PET-OMAD-S (machine-learned potential) gives In₃Ga₂As₅ in Imm2 a Voigt–Reuss–Hill shear modulus of 28.11 GPa, a Young's modulus (Voigt–Reuss–Hill average) of 72.30 GPa, a maximum phonon frequency at Γ (simulation cell) of 244.3 1/cm, a νH of 0.286, an empirically estimated Vickers hardness of 4.244 GPa and a longitudinal wave velocity of the polycrystalline aggregate of 4.132 km/s. Stillinger-Weber (force field) gives CdHg₄Zn₃Se₈ in R3m a Voigt–Reuss–Hill shear modulus of 23.20 GPa, a Young's modulus (Voigt–Reuss–Hill average) of 61.36 GPa, a C11 of 98.01 GPa, a C12 of 44.27 GPa, a C13 of 37.40 GPa and a C33 of 86.72 GPa. GGA-PBEsol predicts that BaCaBiTaO₆ in R3 has a Voigt–Reuss–Hill shear modulus of 52.45 GPa, a Young's modulus (Voigt–Reuss–Hill average) of 137.1 GPa, a C11 of 216.6 GPa, a C12 of 100.2 GPa and a C13 of 75.16 GPa. PET-OMat-S (machine-learned potential) predicts that RhCu₂Al₃ in P4/mmm has a Voigt–Reuss–Hill shear modulus of 35.76 GPa, a Young's modulus (Voigt–Reuss–Hill average) of 98.74 GPa, a C11 of 146.7 GPa, a C12 of 140.4 GPa, a C13 of 117.7 GPa and a C33 of 197.4 GPa. GGA-PBEsol predicts that La₂Y₂Pt₂O in I4/mmm has a Voigt–Reuss–Hill shear modulus of 29.90 GPa, a Young's modulus (Voigt–Reuss–Hill average) of 81.37 GPa, a C11 of 140.4 GPa, a C12 of 67.30 GPa, a C13 of 77.19 GPa and a C33 of 154.2 GPa. SevenNet-0 (machine-learned potential) predicts that HfCo₃Al₂ in P4/mmm has a Voigt–Reuss–Hill shear modulus of 51.63 GPa, a Young's modulus (Voigt–Reuss–Hill average) of 141.1 GPa, a C11 of 247.0 GPa, a C12 of 161.6 GPa, a C13 of 157.4 GPa and a C33 of 177.3 GPa. PET-MAD-S 1.6 (machine-learned potential) predicts that HgZn₇S₈ in P3m1 has a Voigt–Reuss–Hill shear modulus of 29.70 GPa, a Young's modulus (Voigt–Reuss–Hill average) of 78.32 GPa, a C11 of 111.8 GPa, a C12 of 54.34 GPa, a C13 of 44.81 GPa and a C33 of 135.6 GPa. SOGGA gives Hg3BeSeTe3 in Pmm2 a Voigt–Reuss–Hill shear modulus of 17.54 GPa, a Young's modulus (Voigt–Reuss–Hill average) of 47.02 GPa, a νH of 0.340, a longitudinal wave velocity of the polycrystalline aggregate of 3.087 km/s, a transverse elastic wave velocity in the polycrystal of 1.519 km/s and a Debye temperature from elastic constants of 164.7 K. PET-OMAD-S (machine-learned potential) gives Ta₄Zr₂C₃ in P3m1 a Voigt–Reuss–Hill shear modulus of 82.08 GPa, a Young's modulus (Voigt–Reuss–Hill average) of 214.3 GPa, a C11 of 348.8 GPa, a C12 of 96.69 GPa, a C13 of 106.2 GPa and a C33 of 336.3 GPa. PET-MAD-S 1.6+D3(BJ) (machine-learned potential) gives Po₃Se₂S₄ in P1 a Voigt–Reuss–Hill shear modulus of 12.15 GPa, a Young's modulus (Voigt–Reuss–Hill average) of 31.43 GPa, a maximum phonon frequency at Γ (simulation cell) of 426.6 1/cm, an excess enthalpy over a mechanical mixture of C2/m PoSe₂ and C2/m PoS₂ of 7.450 meV atom⁻¹, a νH of 0.293 and a longitudinal wave velocity of the polycrystalline aggregate of 2.615 km/s. GGA-PBEsol predicts that Ag3Mg2BiO6 in C2/m has a Voigt–Reuss–Hill shear modulus of 35.54 GPa, a Young's modulus (Voigt–Reuss–Hill average) of 96.16 GPa, a νH of 0.353, a longitudinal wave velocity of the polycrystalline aggregate of 4.742 km/s and a transverse elastic wave velocity in the polycrystal of 2.260 km/s. rigid-ion Morse (force field) gives CaZn₇O₈ in P3m1 a Voigt–Reuss–Hill shear modulus of 29.32 GPa, a Young's modulus (Voigt–Reuss–Hill average) of 81.94 GPa, a C11 of 180.3 GPa, a C12 of 127.8 GPa, a C13 of 113.5 GPa and a C33 of 144.5 GPa. SevenNet-0 (machine-learned potential) gives La₇Al in Fm3̄m a Voigt–Reuss–Hill shear modulus of 6.86 GPa, a Young's modulus (Voigt–Reuss–Hill average) of 18.95 GPa, a C11 of 34.68 GPa, a C12 of 22.63 GPa, a C44 of 7.47 GPa and a νH of 0.382. GGA-PBEsol predicts that K₅AuO₂Se in P4/mmm has a Voigt–Reuss–Hill shear modulus of 12.38 GPa, a Young's modulus (Voigt–Reuss–Hill average) of 32.14 GPa, a C11 of 49.07 GPa, a C12 of 7.83 GPa and a C13 of 14.72 GPa. PET-OMat-S (machine-learned potential) predicts that CdGaAsSe in R3m has a Voigt–Reuss–Hill shear modulus of 24.61 GPa, a Young's modulus (Voigt–Reuss–Hill average) of 63.32 GPa, a C11 of 82.62 GPa, a C12 of 30.36 GPa, a C13 of 29.41 GPa and a C33 of 103.2 GPa. PET-OMat-S (machine-learned potential) gives GaSiO₃ in P3̄1m a Voigt–Reuss–Hill shear modulus of 69.34 GPa, a Young's modulus (Voigt–Reuss–Hill average) of 177.9 GPa, a C11 of 333.2 GPa, a C12 of 94.40 GPa, a C13 of 60.05 GPa and a C33 of 189.9 GPa. PET-MAD-S 1.6+D3(BJ) (machine-learned potential) predicts that Ti2Pt2InBi in I-42d has a Voigt–Reuss–Hill shear modulus of 47.07 GPa, a Young's modulus (Voigt–Reuss–Hill average) of 126.0 GPa, a C11 of 186.9 GPa, a C12 of 105.2 GPa, a C13 of 100.7 GPa and a C33 of 183.5 GPa. PET-OMAD-S (machine-learned potential) gives Ta₂AsP₃ in P1 a Voigt–Reuss–Hill shear modulus of 99.78 GPa, a Young's modulus (Voigt–Reuss–Hill average) of 246.3 GPa, a maximum phonon frequency at Γ (simulation cell) of 386.3 1/cm, an excess enthalpy over a mechanical mixture of C2/m TaAs₂ and C2/m TaP₂ of 8.518 meV atom⁻¹, a νH of 0.234 and a longitudinal wave velocity of the polycrystalline aggregate of 5.624 km/s. SevenNet-0+D3(BJ) (machine-learned potential) gives Tl₄O₄Cl₂IBr in Fmm2 a Voigt–Reuss–Hill shear modulus of 12.29 GPa, a Young's modulus (Voigt–Reuss–Hill average) of 32.08 GPa, a maximum phonon frequency at Γ (simulation cell) of 470.1 1/cm and a νH of 0.305. MACE-MPA-0+D3(BJ) (machine-learned potential) gives TiZr2Se3S3 in P1 a Voigt–Reuss–Hill shear modulus of 24.74 GPa, a Young's modulus (Voigt–Reuss–Hill average) of 61.00 GPa and a νH of 0.233. SevenNet-0 (machine-learned potential) predicts that NaAcPH in P4/nmm has a Voigt–Reuss–Hill shear modulus of 22.76 GPa, a Young's modulus (Voigt–Reuss–Hill average) of 60.03 GPa, a C11 of 105.7 GPa, a C12 of 23.66 GPa, a C13 of 46.21 GPa and a C33 of 60.83 GPa. PET-OMAD-S (machine-learned potential) predicts that HfNi₂Si₂ in Fmmm has a Voigt–Reuss–Hill shear modulus of 68.73 GPa, a Young's modulus (Voigt–Reuss–Hill average) of 182.4 GPa, a maximum phonon frequency at Γ (simulation cell) of 523.2 1/cm, a νH of 0.327, a longitudinal wave velocity of the polycrystalline aggregate of 5.504 km/s and a transverse elastic wave velocity in the polycrystal of 2.792 km/s. PET-OMat-S (machine-learned potential) predicts that SrMg4Sc in F-43m has a Voigt–Reuss–Hill shear modulus of 14.16 GPa, a Young's modulus (Voigt–Reuss–Hill average) of 37.15 GPa, a C11 of 47.62 GPa, a C12 of 25.50 GPa, a C44 of 16.71 GPa and a νH of 0.312. GGA-PBEsol predicts that Cu₂GaTlS₄ in I4̄2m has a Voigt–Reuss–Hill shear modulus of 28.42 GPa, a Young's modulus (Voigt–Reuss–Hill average) of 75.81 GPa, a C11 of 99.12 GPa, a C12 of 64.36 GPa, a C13 of 64.94 GPa and a C33 of 97.77 GPa. MACE-MPA-0 (machine-learned potential) gives YHfAl in P4/nmm a Voigt–Reuss–Hill shear modulus of 27.85 GPa, a Young's modulus (Voigt–Reuss–Hill average) of 74.38 GPa, a C11 of 90.57 GPa, a C12 of 70.65 GPa, a C13 of 56.63 GPa and a C33 of 132.6 GPa. GGA-PBEsol predicts that Bi2Sb4O8Te in P-1 has a Voigt–Reuss–Hill shear modulus of 18.09 GPa, a Young's modulus (Voigt–Reuss–Hill average) of 41.66 GPa, a νH of 0.152, a longitudinal wave velocity of the polycrystalline aggregate of 2.611 km/s and a transverse elastic wave velocity in the polycrystal of 1.673 km/s. PET-OMat-S (machine-learned potential) predicts that Ti₃Ru₂PtFe₃Al₃ in Imm2 has a Voigt–Reuss–Hill shear modulus of 103.8 GPa, a Young's modulus (Voigt–Reuss–Hill average) of 263.4 GPa, a maximum phonon frequency at Γ (simulation cell) of 358.7 1/cm, an excess enthalpy over a mechanical mixture of F4̄3m TiRuFeAl and F4̄3m TiPtFeAl of -57.74 meV atom⁻¹, a νH of 0.269 and a longitudinal wave velocity of the polycrystalline aggregate of 6.336 km/s. SevenNet-0 (machine-learned potential) predicts that Ag₂PbSnS₂Se₂ in C2 has a Voigt–Reuss–Hill shear modulus of 8.19 GPa, a Young's modulus (Voigt–Reuss–Hill average) of 21.60 GPa, a maximum phonon frequency at Γ (simulation cell) of 281.6 1/cm, a νH of 0.319, a longitudinal wave velocity of the polycrystalline aggregate of 2.292 km/s and a transverse elastic wave velocity in the polycrystal of 1.182 km/s. PET-MAD-S 1.6 (machine-learned potential) predicts that MgSc₂Hf in P4/mmm has a Voigt–Reuss–Hill shear modulus of 26.55 GPa, a Young's modulus (Voigt–Reuss–Hill average) of 68.44 GPa, a C11 of 105.7 GPa, a C12 of 11.40 GPa, a C13 of 44.08 GPa and a C33 of 75.87 GPa. MACE-MPA-0 (machine-learned potential) gives LiYAg₂P₂ in P3̄m1 a Voigt–Reuss–Hill shear modulus of 36.68 GPa, a Young's modulus (Voigt–Reuss–Hill average) of 96.51 GPa, a C11 of 155.8 GPa, a C12 of 73.43 GPa, a C13 of 47.92 GPa and a C33 of 140.4 GPa. MACE-MPA-0+D3(BJ) (machine-learned potential) gives RbK₂P in Fm3̄m a Voigt–Reuss–Hill shear modulus of 13.06 GPa, a Young's modulus (Voigt–Reuss–Hill average) of 34.20 GPa, a C11 of 38.62 GPa, a C12 of 25.49 GPa, a C44 of 20.64 GPa and a νH of 0.309. SevenNet-l3i5 (machine-learned potential) predicts that Ca₂Pt₃Sn in R3̄m has a Voigt–Reuss–Hill shear modulus of 35.99 GPa, a Young's modulus (Voigt–Reuss–Hill average) of 97.73 GPa, a C11 of 166.7 GPa, a C12 of 83.82 GPa, a C13 of 85.74 GPa and a C33 of 188.8 GPa.